At the r2SCAN+rVV10 level, the (10-12) face of hexagonal Rh3Y (No. 194) shows a work function of 3.89 eV.
According to DFT-r2SCAN, CaAl2Si6O16 (P1) has a crystallographic density D_x of 2.60 g/cc, a formation energy ΔE_cp relative to the most competing phases of 21 meV/atom and a cohesion energy of 6.43 eV/atom.
According to r2SCAN+rVV10, the (100) surface of zinc-blende CdTe (F-43m) has a γ_surf of 0.44 J m⁻².
According to DFT-r2SCAN, orthorhombic Ge3Sc2 (No. 71) has an E_f of -0.67 eV/atom.
According to DFT-r2SCAN, Ruddlesden-Popper CoO4Sr2 (remark: the magnetic order is undecided) has a magnetization M of 0.29 Bohr magnetons per atom.
At the r2SCAN+rVV10 level, LiY3Te4 (I4/mmm) shows a magnetization M of 0.00 Bohr magnetons per atom.
According to r2SCAN+rVV10, the (10-10) surface of SrCoOS (P63mc) has a valence band maximum below the vacuum level of 4.48 eV.
According to DD-RSH-CAM with spin-orbit coupling, monoclinic Br4Pb (No. 14) has a computed minimum direct energy gap less the fundamental gap with the dielectric-dependent range-separated hybrid DD-RSH-CAM of 0.00 eV.
According to r2SCAN+rVV10, trigonal Cd3In2Se6 (No. 156) has an E_f of -0.65 eV/atom.
According to r2SCAN+rVV10, the (210) surface of K3GeTe3 (C2/c) has a γ_surf of 0.37 J m⁻².
According to r2SCAN+rVV10, monoclinic SnTe3 (No. 11) has a crystallographic density D_x of 6.21 g/cc, a formation energy ΔE_cp relative to the most competing phases of 68 meV/atom, a cohesion energy of 2.82 eV/atom and a total density of states (TDOS) at E_F of 0.12 per eV per atom.
At the DFT-r2SCAN level, YNiP (P63/mmc) shows an E_f of -1.33 eV/atom.